Compound & Case & Method & Remark & Morse-corrected vibrational frequency [1/cm] \\
\hline
amorphous InGaZnO$_{4}$ surface carrying 6.9 × 10¹⁴ OH/cm² & band of the O-H stretch of weakly hydrogen-bonded OH bonded to Ga (one mode per cell) at the reacting site before the step O-GaMe2* + H2O → O-GaMe(OH)* + CH4 (earlier: GaMe3 binds at O-H and loses Me as CH4), simulation cell of 1.2 nm² & r2SCAN+rVV10 & such values missed their lab check in r2SCAN+rVV10; one small patch, and a learned potential made the glass; rough for a hydrogen-bonded group & 3502 \\
amorphous SiO$_{2}$ surface carrying 4.1 × 10¹⁴ OH/cm² & band of the O-H stretch of hydrogen-bonded OH bonded to Si (the highest in wavenumber of 3 such; one mode per cell) at the reacting site after the step O-H* + SiMe3(OEt) → O-SiMe2(OEt)* + CH4, simulation cell of 1.5 nm² & r2SCAN+rVV10 & such values missed their lab check in r2SCAN+rVV10; one small patch, and a learned potential made the glass; the product may have lower forms; rough for a hydrogen-bonded group & 3246 \\
a-Si$_{3}$N$_{4}$ with 4.3 NH$_{2}$ sites/nm² and 4.3 NH sites/nm² & band of the symmetric N-H stretch of weakly hydrogen-bonded NH2 bonded to Si (one mode per cell) at the reacting site after the step N-H* + Hf(NMe2)4 → N-Hf(NMe2)3* + HNMe2, simulation cell of 1.2 nm² & r2SCAN+rVV10 & such values missed their lab check in r2SCAN+rVV10; one small patch, and a learned potential made the glass; the product may have lower forms; rough for a hydrogen-bonded group & 3301 \\